DFT results

[DFT-PBEsol] CaSO4 (F-43m): lattice constant a = 8.465 Å, density = 1.491 g/cm³, mean distance to the nearest neighbour = 1.599 Å, shortest distance from Ca to its first shell of neighbours = 2.184 Å, longest distance from Ca to its first shell of neighbours = 2.184 Å; vs observed: CaSO4 (anhydrite, Cmcm): density = 2.93 g/cm³ (pigment, specific gravity)